Simulation summary

According to DFT (r2SCAN), Cd$_{3}$In$_{2}$Al in Cmmm, no. 65 (-1.2% (001) biaxial strain) has a computed E$_{g}$ of 0.00 eV.
At the r2SCAN+rVV10 level, Nb2Se5 in Pmmn shows a heat of formation of -0.55 eV per atom.
At the DFT (r2SCAN) level, VNiSi in Pnma (-3% biaxial strain in the (010) plane, other dimensions held) shows an average nearest-neighbor distance ⟨d$_{NN}$⟩ of 2.282 Å, a shortest bond length from Si to its first coordination sphere of 2.202 Å and a maximum distance from Si to its first-shell neighbors of 2.505 Å.
At the DFT-PBEsol level, Sr$_{2}$SnBi$_{2}$ in Immm, no. 71 shows a heat of formation of -0.69 eV per atom.
According to HISS, Hf$_{2}$Zr$_{4}$RuSn$_{2}$ in Amm2, no. 38 has a computed E$_{g}$ of 0.00 eV.
At the DFT (r2SCAN) level, LiHg2InSe2S2 in P-4 (-1% biaxial strain in the (001) plane) shows an a-axis lattice constant of 5.855 Å, a cell length c of 12.04 Å, a mass density of 5.992 g/cm^3, an average nearest-neighbor distance ⟨d$_{NN}$⟩ of 2.503 Å, a shortest bond length from In to its first coordination sphere of 2.488 Å and a maximum distance from In to its first-shell neighbors of 2.585 Å.
At the HSE03 level, KV2S2O in P4/mmm shows a magnetic moment per atom of 0.00 Bohr magnetons per atom.
At the DFT (LDA) level, TiVS$_{2}$Se$_{2}$ in P-3m1, no. 164 (remark: doubtful) shows a lowest optical-branch frequency at the BZ center (negative for an imaginary mode) of 46.36 cm^-1.
According to HISS, 1T-SiTe2 in P-3m1 (+1.2% uniaxial strain along [1-100]) (remark: doubtful: the k-mesh, or the interpolation on it, may be too coarse) has an electronic density of states near the Fermi level (within about 0.2 eV) of 0.273 states/eV per atom and a mean Fermi speed of 5.243 10⁵ m/s.
According to hybrid DFT (HSE06), Pb$_{3}$ZnS$_{4}$ in P-43m, no. 215 has a heat of formation of -0.42 eV per atom.
According to OFR2, Al3PtAu2 in P4/mmm (remark: doubtful: it includes the strain energy of another functional's geometry) has a heat of formation of -0.47 eV per atom.
At the hybrid DFT (HSE06) level, Np$_{2}$Pd$_{2}$In in P4/mbm, no. 127 (remark: not the ground state) shows an electronic density of states near the Fermi level (within about 0.2 eV) of 0.494 states/eV per atom, a spin polarization ratio near the Fermi energy of 7.62 % and a largest on-site spin moment of 3.730 μB.
At the DFT-PBEsol level, B20 CrGe in P2$_{1}$3, no. 198 shows an atomic volume of 13.0 Å3/atom.
At the DFT (r2SCAN) level, B19 MoRh in Pmma (-2.4% uniaxial strain along [100]) shows a maximum distance from Mo to its first-shell neighbors of 2.806 Å and an avg. transverse strain ε$_{T}$ of 0.708 %.
According to DFT (LDA), Cu$_{2}$CoI$_{4}$ in Fmm2, no. 42 (remark: doubtful: it includes the strain energy of another functional's geometry) has a heat of formation of -0.29 eV per atom.
At the PET-MAD-S 1.6 (machine-learned potential) level, Mg8Pt4Pd2LiZn in P2/m shows an atomic volume of 15.8 Å3/atom.
According to DFT (r2SCAN), Rb$_{2}$AuCuTe$_{2}$ in C2/m, no. 12 has a directional harmonic mean hole mass ⟨1/m$_{h}$*⟩⁻¹ of 0.401 mₑ.
Measurements on unstrained CdTe (F-43m) find a refractive index of 2.67 (at 2000 nm). According to DFT (r2SCAN), cinnabar-type CdTe (shear strain of +1.2% between the [11-20] and [0001] directions) has a threshold energy for strong absorption (10 per micrometer) of 2.391 eV, a reflectance R at λ = 589 nm of 33.62 %, an index of refraction at 589 nm of 3.741, a k at 589 nm of 0.255, an index of refraction at 193 nm of 1.193 and a k at 193 nm of 2.043.
According to DFT (r2SCAN), Y$_{2}$W in I4/mmm, no. 139 (at 4 GPa) has an atomic volume of 24.8 Å3/atom.
According to TM, IrBi2 in C2/m has an electronic density of states near the Fermi level (within about 0.2 eV) of 0.508 states/eV per atom.
According to WC, Ni$_{2}$AuBi in F-43m, no. 216 has an electronic density of states near the Fermi level (within about 0.2 eV) of 0.860 states/eV per atom and a mean Fermi speed of 3.551 10⁵ m/s.
According to HSE06+D3, C$_{8}$H$_{8}$I$_{4}$ in P2$_{1}$/c, no. 14 has a computed E$_{g}$ (direct) of 3.636 eV and a directional harmonic mean hole mass ⟨1/m$_{h}$*⟩⁻¹ of 1.323 mₑ.
According to DFT (LDA), SiGe in P3m1 has an atomic volume of 20.6 Å3/atom.
At the hybrid DFT (HSE06) level, Sc$_{2}$SbSe in Pmmn, no. 59 shows an atomic volume of 23.2 Å3/atom.
At the DFT (r2SCAN) level, Pt$_{4}$Au$_{2}$Ag$_{3}$ in C2/m, no. 12 (remark: doubtful) shows an electronic density of states near the Fermi level (within about 0.2 eV) of 0.474 states/eV per atom.
According to DFT (LDA), MgPbSSe in P-6m2, no. 187 has a computed E$_{g}$ of 0.55 eV.
At the PET-OMat-S (machine-learned potential) level, BiInSb$_{2}$Te$_{6}$ in Imm2, no. 44 (shear strain of +1.2% between the [001] and [010] directions) shows a strain energy of -0.078 meV atom⁻¹ and a τ of -0.032 GPa.
At the DFT (r2SCAN) level, TaPd$_{6}$Al in P4/mmm, no. 123 (ε_[001] = -1%, uniaxial) shows an atomic volume of 14.9 Å3/atom.
At the SOGGA level, Fe$_{6}$Al$_{2}$O in Fm-3m, no. 225 (magnetic moments in a 120° arrangement) shows a computed E$_{g}$ of 0.00 eV.
At the DFT-PBEsol level, Na$_{3}$PTe$_{4}$ in Pmn2$_{1}$, no. 31 shows a directional harmonic mean hole mass ⟨1/m$_{h}$*⟩⁻¹ of 0.608 mₑ.
According to DFT-PBEsol, Ba$_{4}$Zn$_{6}$TlGaSn$_{8}$ in I-42m, no. 121 has an electronic density of states near the Fermi level (within about 0.4 eV) of 0.279 states/eV per atom.
According to hybrid DFT (HSE06), RbCaH3 in Pm-3m (+2.4% biaxial strain in the (001) plane, other dimensions held) (remark: doubtful) has an electron band mass of 0.49 mₑ.